Computed values

When RuCr2O6 in P42/mnm, No. 136 is calculated with r2SCAN+U, the modulus of elasticity in shear is 106 GPa and the Young modulus is 276 GPa.